{"formula": "amorphous indium zinc oxide with an atomic In:Zn ratio of 1:3", "case": "In atom (bonded to 6 O; 3.97 Å from the defect) at an O vacancy holding two H (charge +2; as one H on metal and a hydroxyl; the missing O was bonded to 3 In and 1 Zn; nearest metals Zn at 1.7 Å, In at 2.0 Å, In at 2.6 Å, In at 3.0 Å and In at 3.6 Å)", "xc": "HSE06 on r2SCAN geometries", "remark": "such values missed their lab check, which had only other elements; a learned potential made the glass", "quadrupole coupling C_Q of ¹¹⁵In [MHz]": 224}
{"formula": "amorphous indium gallium oxide with an atomic In:Ga ratio of 2:1", "case": "In atom (with a share of the trapped electrons; neighbours O at 2.15, 2.22, 2.23 and 2.55 Å; nearest metal In at 3.05 Å; 1.82 Å from the defect) at an O vacancy with one H 4.3 Å away (charge -1; as H on metal; the missing O was bonded to 2 In and 1 Ga; the metals nearest to the vacant site are In at 1.8 Å, In at 2.0 Å, In at 2.2 Å, In at 2.3 Å and In at 3.8 Å)", "xc": "r²SCAN", "remark": "such values missed their lab check, which had only other elements; a learned potential made the glass; it may ionize in a larger cell; metals trap two of the electrons, and in HSE06 such forms are almost never as stable as charge +1", "quadrupole coupling C_Q of ¹¹⁵In [MHz]": 318, "field-gradient asymmetry η": 0.63}
{"formula": "a-InGaZnO (In:Ga:Zn = 3:1:1)", "case": "In atom (bonded to 6 O; 3.85 Å from the defect) at an O vacancy holding one H (charge -1; as H on metal; the missing O was bonded to 4 In; nearest metals In at 2.2 Å, In at 2.3 Å, In at 2.5 Å, In at 2.6 Å and Ga at 3.5 Å)", "xc": "r²SCAN", "remark": "such values missed their lab check, which had only other elements; a learned potential made the glass; it may ionize in a larger cell; metals trap two of the electrons, and in HSE06 such forms are almost never as stable as charge +1; the sign means little, as η is near 1", "quadrupole coupling C_Q of ¹¹⁵In [MHz]": 195, "field-gradient asymmetry η": 0.98}
{"formula": "amorphous In-Zn oxide (In:Zn = 5:1)", "case": "In atom (bonded to 5 O; 3.80 Å from the defect) at interstitial H (charge +1; as a hydroxyl; nearest metals In at 2.4 Å, In at 2.6 Å, Zn at 2.8 Å, In at 2.8 Å and In at 2.8 Å)", "xc": "LAK on r2SCAN geometries", "remark": "such values missed their lab check, which had only other elements; a learned potential made the glass", "quadrupole coupling C_Q of ¹¹⁵In [MHz]": -193}
{"formula": "a-InGaZnO (In:Ga:Zn = 10:1:1)", "case": "In atom (bonded to 6 O; 3.30 Å from the defect) at interstitial H (charge -1; as H on metal; nearest metals Zn at 1.8 Å, In at 1.9 Å, In at 2.9 Å, In at 3.3 Å and In at 3.4 Å)", "xc": "LAK on r2SCAN geometries", "remark": "such values missed their lab check, which had only other elements; a learned potential made the glass; the structure isn't a minimum in HSE06; usually not the lowest form at this charge", "quadrupole coupling C_Q of ¹¹⁵In [MHz]": 220}
{"formula": "a-InGaZnO (In:Ga:Zn = 4:1:1)", "case": "In atom (with a share of the trapped electrons; neighbours O at 2.10, 2.14 and 2.15 Å; nearest metal Zn at 2.63 Å; 2.47 Å from the defect) at interstitial H (charge -1; as a hydroxyl; nearest metals Zn at 2.4 Å, In at 2.5 Å, Zn at 2.7 Å, In at 2.8 Å and In at 3.0 Å)", "xc": "LAK on r2SCAN geometries", "remark": "such values missed their lab check, which had only other elements; a learned potential made the glass; it may ionize in a larger cell; metals trap two of the electrons, and in HSE06 such forms are almost never as stable as charge +1", "quadrupole coupling C_Q of ¹¹⁵In [MHz]": -345, "field-gradient asymmetry η": 0.32}
{"formula": "amorphous In-Ga oxide (In:Ga = 1:1)", "case": "In atom (bonded to 6 O; to 5 O without the defect; 3.82 Å from the defect) at interstitial H (charge -1; as H on metal; nearest metals Ga at 1.8 Å, In at 2.1 Å, In at 2.3 Å, In at 3.0 Å and Ga at 3.3 Å)", "xc": "r²SCAN", "remark": "such values missed their lab check, which had only other elements; a learned potential made the glass; usually not the lowest form at this charge", "quadrupole coupling C_Q of ¹¹⁵In [MHz]": 327, "field-gradient asymmetry η": 0.65}
{"formula": "amorphous indium zinc oxide with an atomic In:Zn ratio of 2:1", "case": "In atom (neighbours O at 2.03, 2.07, 2.15, 2.21 and 2.33 Å; nearest metal In at 3.10 Å; 2.47 Å from the defect) at an O vacancy (charge +2; the missing O was bonded to 3 In; nearest metals In at 1.9 Å, In at 2.2 Å, In at 2.5 Å, In at 3.0 Å and In at 3.2 Å)", "xc": "r²SCAN", "remark": "such values missed their lab check, which had only other elements; a learned potential made the glass", "quadrupole coupling C_Q of ¹¹⁵In [MHz]": -260, "field-gradient asymmetry η": 0.33}
{"formula": "In2O3 (amorphous)", "case": "In atom (bonded to 6 O; to 5 O without the defect; 2.68 Å from the defect) at interstitial H (charge -1; as a hydroxyl; nearest metals In at 2.6 Å, In at 2.7 Å, In at 2.7 Å, In at 2.9 Å and In at 2.9 Å)", "xc": "r²SCAN", "remark": "such values missed their lab check, which had only other elements; a learned potential made the glass; metals trap two of the electrons, and in HSE06 such forms are almost never as stable as charge +1; includes a lasting rearrangement of the glass", "quadrupole coupling C_Q of ¹¹⁵In [MHz]": -205, "field-gradient asymmetry η": 0.28}
{"formula": "amorphous indium gallium oxide with an atomic In:Ga ratio of 3:1", "case": "In atom (bonded to 5 O; 3.58 Å from the defect) at interstitial H (charge +1; as a hydroxyl; nearest metals Ga at 2.5 Å, In at 2.5 Å, Ga at 2.7 Å, In at 2.7 Å and Ga at 3.0 Å)", "xc": "LAK on r2SCAN geometries", "remark": "such values missed their lab check, which had only other elements; a learned potential made the glass; includes a lasting rearrangement of the glass", "quadrupole coupling C_Q of ¹¹⁵In [MHz]": 275}
{"formula": "a-InGaZnO (In:Ga:Zn = 2:3:1)", "case": "In atom (bonded to 4 O and 1 H; to 4 O without the defect; 1.82 Å from the defect) at an O vacancy holding one H (charge -1; as H on metal; the missing O was bonded to 3 In; nearest metals In at 1.8 Å, In at 2.3 Å, In at 2.5 Å, Zn at 2.9 Å and Ga at 3.0 Å)", "xc": "LAK on r2SCAN geometries", "remark": "such values missed their lab check, which had only other elements; a learned potential made the glass; metals trap two of the electrons, and in HSE06 such forms are almost never as stable as charge +1; the sign means little, as η is near 1", "quadrupole coupling C_Q of ¹¹⁵In [MHz]": 228}
{"formula": "a-InGaZnO (In:Ga:Zn = 1:1:2)", "case": "In atom (bonded to 6 O; 3.28 Å from the defect) at interstitial H (charge +1; as a hydroxyl; nearest metals Zn at 2.4 Å, In at 2.6 Å, In at 2.7 Å, Zn at 2.9 Å and Zn at 3.0 Å)", "xc": "HSE06 on r2SCAN geometries", "remark": "such values missed their lab check, which had only other elements; a learned potential made the glass", "quadrupole coupling C_Q of ¹¹⁵In [MHz]": -175}